Simulation summary

We ran MACE-MPA-0+D3(BJ) (machine-learned potential) on ordered Sc0.5Al0.5N (P4/mmm, #123) and found that its average volume per atom is 10.0 A^3/atom. When the (11-20) surface of MoP (P-6m2) (8.0 Å film) is calculated with PBEsol, the workfunction is 4.56 eV. We ran PBE+D3(BJ) on a two-dimensional structure of ordered GaTe0.5Se0.5 (P3m1, #156) (1L) (remark: doubtful) and found that its ionization energy is 5.41 eV. We ran PBE+D3(BJ) on a neutral selenium vacancy (VSe) in NbWS3Se (P3m1, #156) (24-atom supercell) and found that its density of states N(E) averaged over approximately EF ± 0.4 eV is 0.271 states/eV per atom. When SrInAl2Sb (P3m1) is calculated with PBEsol, the density of states N(E) averaged over approximately EF ± 0.2 eV is 0.317 states/eV per atom. When substitutional molybdenum on the tungsten site (MoW) (site 2 of 2) in NbW2ReS8 (Pmm2, #25) (1 in every 4 substituted) is calculated with vdW-DF-C09 (remark: doubtful: it includes the strain energy of another functional's geometry), the energy of substitution is -0.29 eV. When the (100) surface of Fe2CoNi (Imm2) (7.4 Å film) is calculated with PBE, the mean NN distance is 2.415 Å, the vertical distance between the film's topmost and bottommost nuclei is 6.114 Å and the smallest interatomic separation is 2.354 Å. When HfTiV2O8 (C222, #21) is calculated with PW91, the magnetization M is 0.16 μB/atom.